Compound; Space group; Functional; Result
CaRuBO5; C2/c; r2SCAN shifted to the HSE06 gap; "computed E_onset − Eg 0.26 eV; photon energy hν at the 10 per micron onset of direct absorption 2.34 eV; direct absorption coefficient at 589 nm 0.00 per μm; maximum theoretical PV efficiency for a 0.5-micrometer-thick absorber (direct absorption only) 16.0 %"
AuAsSe; Pca21; r2SCAN+rVV10 shifted to the HSE06 gap; "computed E_onset − Eg 0.34 eV; photon energy hν at the 10 per micron onset of direct absorption 1.56 eV; direct absorption coefficient at 589 nm 50 per μm; maximum theoretical PV efficiency for a 0.5-micrometer-thick absorber (direct absorption only) 18.0 %"
AgWO4; P2/c; r2SCAN shifted to the HSE06 gap; "computed E_onset − Eg 0.18 eV; photon energy hν at the 10 per micron onset of direct absorption 1.52 eV; direct absorption coefficient at 589 nm 42 per μm; maximum theoretical PV efficiency for a 0.5-micrometer-thick absorber (direct absorption only) 27.0 %"
SrCuSb; P63/mmc; r2SCAN+rVV10 shifted to the HSE06 gap; "computed E_onset − Eg 1.16 eV; photon energy hν at the 10 per micron onset of direct absorption 2.02 eV; direct absorption coefficient at 589 nm 24 per μm; maximum theoretical PV efficiency for a 0.5-micrometer-thick absorber (direct absorption only) 3.6 %"
NaHSe2; P1; r2SCAN shifted to the HSE06 gap; "computed E_onset − Eg 0.00 eV; photon energy hν at the 10 per micron onset of direct absorption 2.19 eV; direct absorption coefficient at 589 nm 0.00 per μm; maximum theoretical PV efficiency for a 0.5-micrometer-thick absorber (direct absorption only) 20.3 %"
Sr2ZnPN; P21/m; r2SCAN shifted to the HSE06 gap; "computed E_onset − Eg 0.50 eV; photon energy hν at the 10 per micron onset of direct absorption 2.67 eV; direct absorption coefficient at 589 nm 0.60 per μm; maximum theoretical PV efficiency for a 0.5-micrometer-thick absorber (direct absorption only) 14.2 %"
CsAuI6; P-1; r2SCAN+rVV10 shifted to the HSE06 gap; "computed E_onset − Eg 0.34 eV; photon energy hν at the 10 per micron onset of direct absorption 1.86 eV; direct absorption coefficient at 589 nm 24 per μm; maximum theoretical PV efficiency for a 0.5-micrometer-thick absorber (direct absorption only) 21.7 %"
In2HfF6; P-3m1; r2SCAN+rVV10 shifted to the HSE06 gap; "computed E_onset − Eg 1.18 eV; photon energy hν at the 10 per micron onset of direct absorption 2.68 eV; direct absorption coefficient at 589 nm 0.00 per μm; maximum theoretical PV efficiency for a 0.5-micrometer-thick absorber (direct absorption only) 5.0 %"
BaIrO5; P-1; r2SCAN shifted to the HSE06 gap; "computed E_onset − Eg 0.08 eV; photon energy hν at the 10 per micron onset of direct absorption 1.65 eV; maximum theoretical PV efficiency for a 0.5-micrometer-thick absorber (direct absorption only) 29.5 %"
RaZrN2; P4/nmm; r2SCAN shifted to the HSE06 gap; "computed E_onset − Eg 0.14 eV; photon energy hν at the 10 per micron onset of direct absorption 3.28 eV; direct absorption coefficient at 589 nm 3.0 per μm; maximum theoretical PV efficiency for a 0.5-micrometer-thick absorber (direct absorption only) 19.8 %"
TlPdF4; C2/c; r2SCAN shifted to the HSE06 gap; "computed E_onset − Eg 0.11 eV; photon energy hν at the 10 per micron onset of direct absorption 2.10 eV; direct absorption coefficient at 589 nm 11 per μm; maximum theoretical PV efficiency for a 0.5-micrometer-thick absorber (direct absorption only) 22.4 %"
TlBiCuCl6; C2; r2SCAN+rVV10 shifted to the HSE06 gap; "computed E_onset − Eg 0.04 eV; photon energy hν at the 10 per micron onset of direct absorption 2.24 eV; direct absorption coefficient at 589 nm 0.00 per μm; maximum theoretical PV efficiency for a 0.5-micrometer-thick absorber (direct absorption only) 17.3 %"